r²SCAN predicts that the (010) surface of VMn8Si2B9 (Cmcm) has a work function of 4.2 eV.
r²SCAN gives the (101̄0) HfTi₃N₄ surface (P6₃/mmc, No. 194) a work function of 3.2 eV.
r²SCAN gives the (112) Ba₅Ni₂Bi surface (I4/mcm, No. 140) a work function of 2.2 eV.
r²SCAN gives the (0001) Ir₅Ge₃ surface (R3̄m, No. 166) a work function of 5.2 eV.
r²SCAN gives the (31̄2̄1) Zr₆Ru₆OsAl surface (R3̄, No. 148) a work function of 3.7 eV.
r²SCAN predicts that the (041) Mg₂RhBeB₅ surface (Pbam, No. 55) has a work function of 4.0 eV.
r²SCAN predicts that the (010) ErPdGa₂ surface (Cmcm, No. 63) (terminated at a different atomic plane) has a work function of 3.5 eV.
r²SCAN predicts that the (101̄1) Pt₃Te₈ surface (R3̄, No. 148) has a work function of 4.8 eV.
r²SCAN gives the (112) PdInSn surface (P4₂/mmc, No. 131) a work function of 4.4 eV.
r2SCAN+rVV10 gives the (100) NbSeS surface (Pnma, No. 62) a work function of 5.8 eV.
r²SCAN gives the (110) Cr₂RhO₆ surface (P4₂/mnm, No. 136) a work function of 6.2 eV.
r²SCAN gives the (213̄0) MnAl₂Si surface (P6₃/mmc, No. 194) a work function of 4.4 eV.
r²SCAN predicts that the (114) surface of NiIr (Pnma) has a work function of 5.2 eV.
r²SCAN predicts that the (20-25) surface of LaY2B6 (R-3m) has a work function of 2.6 eV.
r²SCAN predicts that the (001) CsCu₃O₄ surface (Cmmm, No. 65) has a work function of 2.7 eV.
r²SCAN predicts that the (213) PtAg₃ surface (I4/mmm, No. 139) has a work function of 4.6 eV.